DFT results

uranium dinitride (UN2) in Fm-3m, No. 225, N-site O, 1-in-32 replacement | SevenNet-l3i5 (machine-learned potential) | energy of substitution -3.09 eV
V5GaAl2 in I4/mmm, (100) surface, 7.3 Å film | PBEsol | calculated energy gap 0.00 eV
GaAl3P3As in Cm, No. 8, Ga-site Si, 1-in-4 replacement | r2SCAN+rVV10 | calculated max. energy gap near EF 1.667 eV | calculated energy gap between occupied and unoccupied states 0.000 eV
TcCl3 in R-3m, Ru substituting for Tc, 1 in 6 | HSE06+D3(BJ) (remark: doubtful: it includes the strain energy of another functional's geometry) | energy of substitution 0.22 eV
Hg2Zn3S2Te3 in Imm2, No. 44, (1 0 0) surface plane, film 8.4 angstroms in thickness | r2SCAN | IP 5.23 eV
ZnCdW2Se8 in P2 | HSE06 | calculated energy gap 0.00 eV
La2PdAu3Ge4 (lanthanum palladium gold germanide) in P-4m2, No. 115, Ge-site Ga (site 2 of 3), 1-in-16 replacement | r2SCAN (remark: doubtful) | energy of substitution -0.52 eV
Ca-Sc-Cu compound Ca2ScCu9 in C2/m, No. 12, (1 0 0) surface plane, film 12.2 angstroms in thickness | r2SCAN | DOS within ~0.2 eV of EF 0.467 states/eV per atom
SrCaWO5 in P1 | PBEsol (remark: doubtful) | directionally averaged hole effective mass (harmonic mean) 2.749 m_0
Ni10SnSiSe4 in Cmmm, No. 65 | r2SCAN-L (remark: doubtful: it includes the strain energy of another functional's geometry) | alloy formation enthalpy from the I4/mmm parent compounds Ni5SnSe2 and Ni5SiSe2 15.99 meV atom⁻¹
Fe-Ir compound FeIr2 in P-3m1, No. 164, (11-20) surface plane, film 6.7 angstroms in thickness | PBEsol | DOS within ~0.2 eV of EF 1.335 states/eV per atom | spin polarization P close to the Fermi level 5.34 % | largest on-site spin moment 2.831 μ_B
Au-Ga-Bi compound Au9Ga2Bi in P6/mmm, No. 191, Ga-site Cd, 1-in-6 replacement | rev-vdW-DF2 (remark: doubtful: it includes the strain energy of another functional's geometry) | energy of substitution 0.50 eV
ditantalum pentoxide (Ta2O5) in Pmmn, No. 59, O-site Ge (site 1 of 3), doped with 10% germanium | PBEsol (remark: doubtful) | calculated max. energy gap near EF 0.402 eV [observed: undoped Ta2O5 (phase not stated): band gap = 3.9 eV]
W4ReS9Te in Cm, No. 8 | HSE06+D3(BJ) | V/N 17.5 A^3/atom
Bi2Te3-type In2Te3 in R-3m, Au substituting for In, 12.5% Au | rev-vdW-DF2 | DOS within ~0.4 eV of EF 0.408 states/eV per atom
SrMnSi (strontium manganese silicide), (100) film, thickness t ≈ 10 Å (ordered-cell indices), Ba substitution at the outermost Sr sites | HSE06 (remark: doubtful) | work function 2.52 eV
PbSnSe2 (lead tin selenide) in Cmmm, No. 65, (0 0 1) surface plane, film 15.1 angstroms in thickness | LDA (remark: doubtful: it includes the strain energy of another functional's geometry) | E_surf 0.30 J/m2
Ti3Ta4NbC4 (titanium tantalum niobium carbide) in P3m1, No. 156, Nb-site W, 1-in-4 replacement | r2SCAN | energy of substitution 0.57 eV
CsPdCl3 (cesium palladium chloride) in Ibam, No. 72, (1 1 0) surface plane, film 8.3 angstroms in thickness | TASK | electron affinity χ 4.07 eV
ordered Ba0.25Sr0.75S in P63/mmc, No. 194 | r2SCAN | electron effective mass 0.58 m_0
K4HgP2 (potassium mercury phosphide) in R-3m, No. 166 | PBE0@PBE | calculated direct band gap 2.335 eV
Rb2CrCl4 in I4/mmm, (100) surface, 9.9 Å film | r2SCAN+rVV10 | magnetization M 0.57 Bohr magnetons per atom
molybdenum(IV) telluride (MoTe2) in P-6m2, No. 187, Te-site As (site 2 of 3), doped with 16.7% arsenic | rVV10 | calculated energy gap between occupied and unoccupied states 0.000 eV
L12 TiCo3, (3 1 1) surface plane, film 4.3 angstroms in thickness | PBEsol+DMFT | maximum dynamically screened moment of a d shell in the paramagnetic state 0.947 μ_B | largest instantaneous d-shell magnetic moment 1.643 μ_B | quasiparticle mass enhancement 2.096
germanium(II) iodide (GeI2) in R-3m, No. 166, sheet, layer count 2 | HSE06 | electron effective mass 0.22 m_0
dipotassium tetrafluorozincate (K2ZnF4) in I4/mmm, No. 139, (0 0 1) surface plane, film 13.0 angstroms in thickness | HISS | electron affinity χ 0.51 eV
YRh3P in I4mm, Pt substituting for Rh (12-fold site), 1 in 15 | PBEsol | DOS within ~0.4 eV of EF 0.569 states/eV per atom
RbNbCl6 in R-3, (11-20) surface, 9.4 Å film | HSE06 | E_surf 0.01 J/m2
PtPdSi (platinum palladium silicide) in Pm, No. 6, Pt-site Ga (site 1 of 3), 1-in-12 replacement | PET-OMat-S (machine-learned potential) | energy of substitution 1.96 eV
SrCa3Y2O6 (strontium calcium yttrium oxide) in Cm, No. 8 | PBEsol | DOS within ~0.4 eV of EF 0.191 states/eV per atom | alloy formation enthalpy from the P-3m1 parent compounds Ca2YO3 and Sr2YO3 11.49 meV atom⁻¹
beta-Ti3Au in Pm-3n, No. 223, Au-site W, doped with 25% tungsten | r2SCAN | unit-cell edge length a 5.089 angstrom | average bond length at the dopant site (12 nearest neighbors) 2.804 angstrom | change in cell volume per atom 0.316 %
YFBr2 in Immm, No. 71, sheet, 1L nanosheet | HSE06+BSE | ground-state direct-exciton binding energy 2.153 eV | optical gap (lowest bright exciton) 3.359 eV